* H-terminated Si(100)-(2×1) (one H per dimer atom), surface Si atom (bonded to 3 Si, and to Ni of the adsorbate; level with the adsorbate-free surface's top heavy atom) beside the adsorbed product of the step Si-H* + Ni(iPr-amd)2 → Si-Ni(iPr-amd)* + HiPr-amd (iPr-amd = N,N'-diisopropylacetamidinato), 0.85 nm⁻² coverage: PBEsol ΔSCF on r2SCAN+rVV10 geometries (remark: its lab check passed, but had no case like this; the product may have lower forms) Si 2p3/2 core ionization energy (relative to the vacuum level of the surface with no adsorbate, calibrated using one experimental peak) 103.67 eV, ΔBE(Si 2p3/2) vs. the substrate peak -0.33 eV